First-principles data

- Ag3Tc4O16 (P-4): r²SCAN (remark: the magnetic order is undecided) largest site-resolved magnetic moment 0.19 μB, magnetisation μ$_{0M}$ 0.04 T, magnitude of the spin polarisation of the Fermi-level density of states 95 %, energy of the lowest non-ferromagnetic order relative to the ferromagnetic state 2 meV per magnetic atom
- Cr$_{3}$Y$_{2}$Si$_{4}$ (#63): r²SCAN largest site-resolved magnetic moment 2.88 μB, magnetisation μ$_{0M}$ 0.00 T, magnitude of the spin polarisation of the Fermi-level density of states 0.00 %, energy of the lowest non-ferromagnetic order relative to the ferromagnetic state -306 meV per magnetic atom
- Fe$_{12}$BiO$_{19}$ (#63): r2SCAN+U largest site-resolved magnetic moment 3.93 μB, magnetisation μ$_{0M}$ 0.63 T, energy of the lowest non-ferromagnetic order relative to the ferromagnetic state -210 meV per magnetic atom
- Ga$_{2}$Ni$_{2}$Cr (#12): r²SCAN largest site-resolved magnetic moment 2.56 μB, magnetisation μ$_{0M}$ 0.01 T, magnitude of the spin polarisation of the Fermi-level density of states 1 %
- Fe$_{2}$SrSiO$_{5}$ (#2): r2SCAN+U largest site-resolved magnetic moment 3.48 μB, magnetisation μ$_{0M}$ 0.00 T, energy of the lowest non-ferromagnetic order relative to the ferromagnetic state -31 meV per magnetic atom
- CuZnNiO3 (C2): r2SCAN+U largest site-resolved magnetic moment 1.65 μB, magnetisation μ$_{0M}$ 0.00 T
- Al$_{5}$Be$_{20}$Co$_{3}$Mn$_{2}$ (#119): r²SCAN (remark: the magnetic order is undecided) largest site-resolved magnetic moment 2.58 μB, magnetisation μ$_{0M}$ 0.17 T, magnitude of the spin polarisation of the Fermi-level density of states 100 %, energy of the lowest non-ferromagnetic order relative to the ferromagnetic state 3 meV per magnetic atom
- Fe3N2S (Cmc21): r²SCAN largest site-resolved magnetic moment 3.22 μB, magnetisation μ$_{0M}$ 0.00 T
- Y2Cr3Ge (C2): r²SCAN largest site-resolved magnetic moment 3.37 μB, magnetisation μ$_{0M}$ 0.00 T, magnitude of the spin polarisation of the Fermi-level density of states 0.00 %, energy of the lowest non-ferromagnetic order relative to the ferromagnetic state -335 meV per magnetic atom
- Sn$_{2}$InV$_{9}$ (#123): r²SCAN largest site-resolved magnetic moment 1.50 μB, magnetisation μ$_{0M}$ 0.00 T, magnitude of the spin polarisation of the Fermi-level density of states 0.00 %
- Cu$_{3}$TeS (#204): r²SCAN (remark: the magnetic order is undecided) largest site-resolved magnetic moment 0.06 μB, magnetisation μ$_{0M}$ 0.02 T, magnitude of the spin polarisation of the Fermi-level density of states 1 %
- Ca$_{3}$MgFe$_{4}$C$_{10}$O$_{30}$ (#1): r2SCAN+U largest site-resolved magnetic moment 3.95 μB, magnetisation μ$_{0M}$ 0.00 T, energy of the lowest non-ferromagnetic order relative to the ferromagnetic state -12 meV per magnetic atom
- Nb12Mn3Fe (Fm-3): GGA-PBEsol largest site-resolved magnetic moment 1.13 μB, magnetisation μ$_{0M}$ 0.00 T, magnitude of the spin polarisation of the Fermi-level density of states 2 %
- In$_{2}$MgSr$_{2}$N$_{4}$ (#11): r²SCAN largest site-resolved magnetic moment 0.26 μB, magnetisation μ$_{0M}$ 0.00 T, magnitude of the spin polarisation of the Fermi-level density of states 0.00 %
- V3O4 (I41/amd): r2SCAN+U largest site-resolved magnetic moment 1.81 μB, magnetisation μ$_{0M}$ 0.00 T, energy of the lowest non-ferromagnetic order relative to the ferromagnetic state -68 meV per magnetic atom
- VCu (Pbcm): r²SCAN largest site-resolved magnetic moment 1.33 μB, magnetisation μ$_{0M}$ 0.00 T, magnitude of the spin polarisation of the Fermi-level density of states 0.00 %, energy of the lowest non-ferromagnetic order relative to the ferromagnetic state -39 meV per magnetic atom
- Mn$_{2}$TiC$_{2}$ (#166): r²SCAN largest site-resolved magnetic moment 2.18 μB, magnetisation μ$_{0M}$ 1.00 T, magnitude of the spin polarisation of the Fermi-level density of states 25 %, energy of the lowest non-ferromagnetic order relative to the ferromagnetic state 37.8 meV per magnetic atom
- Ag$_{3}$Co$_{3}$Sb$_{4}$ (#12): r2SCAN+rVV10 largest site-resolved magnetic moment 0.83 μB, magnetisation μ$_{0M}$ 0.00 T, magnitude of the spin polarisation of the Fermi-level density of states 0.00 %
- NbNi$_{3}$O$_{6}$ (#2): r2SCAN+U largest site-resolved magnetic moment 1.71 μB, magnetisation μ$_{0M}$ 0.06 T, energy of the lowest non-ferromagnetic order relative to the ferromagnetic state -52 meV per magnetic atom
- PtRh$_{3}$Co$_{12}$ (#229): r²SCAN largest site-resolved magnetic moment 2.12 μB, magnetisation μ$_{0M}$ 1.64 T, magnitude of the spin polarisation of the Fermi-level density of states 59 %, energy of the lowest non-ferromagnetic order relative to the ferromagnetic state 186 meV per magnetic atom
- La13Gd3O23 (P3m1): r²SCAN (remark: the magnetic order is undecided) largest site-resolved magnetic moment 6.88 μB, magnetisation μ$_{0M}$ 0.13 T, energy of the lowest non-ferromagnetic order relative to the ferromagnetic state -10 meV per magnetic atom
- FeTi5O12 (F222): r2SCAN+U largest site-resolved magnetic moment 3.40 μB, magnetisation μ$_{0M}$ 0.00 T, energy of the lowest non-ferromagnetic order relative to the ferromagnetic state -2 meV per magnetic atom
- Ti$_{3}$Al$_{2}$O$_{5}$ (#2): r2SCAN+U largest site-resolved magnetic moment 0.95 μB, magnetisation μ$_{0M}$ 0.00 T, magnitude of the spin polarisation of the Fermi-level density of states 0.00 %
- Ru2SiO7 (P2): r2SCAN+rVV10 largest site-resolved magnetic moment 1.07 μB, magnetisation μ$_{0M}$ 0.00 T
- Ni$_{20}$V$_{3}$B$_{6}$ (#225): r²SCAN (remark: the magnetic order is undecided) largest site-resolved magnetic moment 0.25 μB, magnetisation μ$_{0M}$ 0.05 T, magnitude of the spin polarisation of the Fermi-level density of states 4 %, energy of the lowest non-ferromagnetic order relative to the ferromagnetic state 0.0 meV per magnetic atom
- SnCu$_{2}$O$_{5}$ (#15): r²SCAN largest site-resolved magnetic moment 0.91 μB, magnetisation μ$_{0M}$ 0.00 T, energy of the lowest non-ferromagnetic order relative to the ferromagnetic state -78 meV per magnetic atom
- RuMnBaNaO$_{6}$ (#216): r²SCAN largest site-resolved magnetic moment 2.36 μB, magnetisation μ$_{0M}$ 0.01 T, energy of the lowest non-ferromagnetic order relative to the ferromagnetic state -202 meV per magnetic atom
- YLa$_{5}$Ge$_{4}$ (#146): r²SCAN (remark: the magnetic order is undecided) largest site-resolved magnetic moment 0.08 μB, magnetisation μ$_{0M}$ 0.05 T, magnitude of the spin polarisation of the Fermi-level density of states 11 %
- K4NaBi11Fe12O38 (F-43m): HSE06+D3 largest site-resolved magnetic moment 3.89 μB, magnetisation μ$_{0M}$ 0.00 T, energy of the lowest non-ferromagnetic order relative to the ferromagnetic state -171 meV per magnetic atom
- zinc-blende manganese monoselenide: r2SCAN+rVV10 largest site-resolved magnetic moment 4.23 μB, magnetisation μ$_{0M}$ 0.00 T, energy of the lowest non-ferromagnetic order relative to the ferromagnetic state -148.8 meV per magnetic atom
- Y5B2 (P-6m2): r²SCAN (remark: the magnetic order is undecided) largest site-resolved magnetic moment 0.38 μB, magnetisation μ$_{0M}$ 0.02 T, magnitude of the spin polarisation of the Fermi-level density of states 9 %, energy of the lowest non-ferromagnetic order relative to the ferromagnetic state -5 meV per magnetic atom
- PuCmFe$_{4}$ (#166): r²SCAN largest site-resolved magnetic moment 7.25 μB, magnetisation μ$_{0M}$ 0.49 T, magnitude of the spin polarisation of the Fermi-level density of states 79 %, energy of the lowest non-ferromagnetic order relative to the ferromagnetic state -226 meV per magnetic atom